| Compound | Space group | Method | Nearest-neighbour bond length d(As–O) [Å] | Nearest-neighbour bond length d(Yb–O) [Å] | Nearest-neighbour bond length d(K–O) [Å] |
|---|---|---|---|---|---|
| KYbAsO₄ | R-3 | DFT-r2SCAN | 1.67 | 2.31 | 2.59 |